Computed values

ordered Mg$_{2}$Ta$_{0.5}$Nb$_{0.5}$N$_{3}$ (Cm, no. 8), +2.4% biaxial strain in the (100) plane / DFT (r2SCAN) / mean atomic volume: 13.5 Å3/atom
ScCuMnGe2 (I-4m2) / DFT (r2SCAN) / mean atomic volume: 16.3 Å3/atom
AgBiZn (C2/m, no. 12) / DFT (PBEsol) / mean atomic volume: 21.8 Å3/atom
ordered In$_{0.8}$Ga$_{0.2}$P$_{0.2}$As$_{0.8}$ (R3m, no. 160), +1.5% biaxial strain in the (0001) plane / PET-OMat-S (machine-learned potential) / mean atomic volume: 28.5 Å3/atom
PdNiO2 (R-3m) / TM / mean atomic volume: 10.6 Å3/atom
AgAl$_{4}$Au$_{3}$ (I4mm, no. 107) / EAM (force field) (remark: doubtful: it relaxed to a cell whose proportions differ from the given one's by over 8%) / mean atomic volume: 17.5 Å3/atom
GeSiC2 (P-6m2) / GFN1-xTB (tight binding) (remark: doubtful: it relaxed to a cell whose proportions differ from the given one's by over 8%) / mean atomic volume: 18.2 Å3/atom
Cd$_{2}$MgO$_{3}$SZn (Pm, no. 6), +0.8% uniaxial strain along [010] / hybrid DFT (HSE06) / mean atomic volume: 15.9 Å3/atom
BeCd$_{4}$S$_{2}$Se$_{3}$ (Imm2, no. 44) / DFT (r2SCAN) / mean atomic volume: 24.8 Å3/atom
As$_{4}$HgSSc$_{4}$ (R3m, no. 160) / HISS / mean atomic volume: 27.8 Å3/atom
Ge3Sn (R3m) / DFT (PBEsol) / mean atomic volume: 25.8 Å3/atom
Al$_{2}$CoCuNi (P3m1, no. 156) / DFT (PBEsol) / mean atomic volume: 12.9 Å3/atom